Computed values

Task: estimate the DFT (r2SCAN) result for Sr2Pt3AlSi4 in P-4m2.
Answer: ratio of absorption cross-section to particle volume for a small sphere suspended in water at wavelengths of 400 to 700 nm 24 μm²/μm³ and ratio of absorption cross-section to particle volume for a small sphere suspended in water at wavelengths of 700 to 1350 nm 6.4 μm²/μm³

Task: estimate the DFT (r2SCAN) result for Zr₄RhAg in P4/mmm, no. 123.
Answer: ratio of absorption cross-section to particle volume for a small sphere suspended in water at wavelengths of 400 to 700 nm 14 μm²/μm³ and ratio of absorption cross-section to particle volume for a small sphere suspended in water at wavelengths of 700 to 1350 nm 4.5 μm²/μm³